Task: estimate the hybrid DFT (HSE06) result for Mg7Co2O9 (Fm-3m, no. 225) (remark: the magnetic order is undecided).
Answer: maximum magnetic moment on an individual atom 2.62 μ_B and magnetic polarization J 0.00 T

Q: What does DFT (r2SCAN) give for WCoP (P-62m, no. 189) (remark: the magnetic order is undecided)?
A: The maximum magnetic moment on an individual atom is 0.09 μ_B, the magnetic polarization J is 0.03 T, the absolute value of the spin polarization at EF is 14 % and the FM stabilisation energy against the most favourable competing order is 0.0 meV per magnetic atom.

Q: What does DFT (r2SCAN) give for CuRu2Br6 (Cm, no. 8) (remark: the magnetic order is undecided)?
A: The maximum magnetic moment on an individual atom is 0.33 μ_B, the magnetic polarization J is 0.05 T, the absolute value of the spin polarization at EF is 98 % and the FM stabilisation energy against the most favourable competing order is 2 meV per magnetic atom.

Q: What does DFT (r2SCAN) give for MgSc4N3F (P3m1, no. 156) (remark: the magnetic order is undecided)?
A: The maximum magnetic moment on an individual atom is 0.20 μ_B, the magnetic polarization J is 0.10 T and the absolute value of the spin polarization at EF is 4 %.

Task: estimate the r2SCAN+U+rVV10 result for Li2Ni4O5 (P-3m1, no. 164).
Answer: maximum magnetic moment on an individual atom 1.67 μ_B, magnetic polarization J 0.00 T and FM stabilisation energy against the most favourable competing order -94 meV per magnetic atom

Q: What does DFT (r2SCAN) give for NiPdO3 (P2_1/c, no. 14)?
A: The maximum magnetic moment on an individual atom is 1.53 μ_B, the magnetic polarization J is 0.00 T and the FM stabilisation energy against the most favourable competing order is -12 meV per magnetic atom.

Task: estimate the r2SCAN+rVV10 result for NaFeS2 (P-4m2).
Answer: maximum magnetic moment on an individual atom 3.47 μ_B, magnetic polarization J 0.00 T and FM stabilisation energy against the most favourable competing order -430 meV per magnetic atom

Q: What does hybrid DFT (HSE06) give for BaCrF6 (R-3m, no. 166) (remark: the magnetic order is undecided)?
A: The maximum magnetic moment on an individual atom is 1.62 μ_B, the magnetic polarization J is 0.21 T and the FM stabilisation energy against the most favourable competing order is 0.0 meV per magnetic atom.

Q: What does DFT (r2SCAN) give for NiZn20Si19P40 (P1, no. 1)?
A: The maximum magnetic moment on an individual atom is 0.94 μ_B, the magnetic polarization J is 0.02 T, the absolute value of the spin polarization at EF is 73 % and the FM stabilisation energy against the most favourable competing order is 6 meV per magnetic atom.

Q: What does DFT (r2SCAN) give for Co4Ge3As (Pmn21)?
A: The maximum magnetic moment on an individual atom is 0.95 μ_B, the magnetic polarization J is 0.00 T, the absolute value of the spin polarization at EF is 0.00 % and the FM stabilisation energy against the most favourable competing order is -15 meV per magnetic atom.

Task: estimate the DFT (r2SCAN) result for Nb2VS4 (P2_1/m, no. 11).
Answer: maximum magnetic moment on an individual atom 1.69 μ_B, magnetic polarization J 0.00 T, absolute value of the spin polarization at EF 0.00 % and FM stabilisation energy against the most favourable competing order -80 meV per magnetic atom

Q: What does DFT (r2SCAN) give for Pt2CoGa (I4/mmm, no. 139)?
A: The maximum magnetic moment on an individual atom is 2.04 μ_B, the magnetic polarization J is 0.46 T, the absolute value of the spin polarization at EF is 7 % and the FM stabilisation energy against the most favourable competing order is 94 meV per magnetic atom.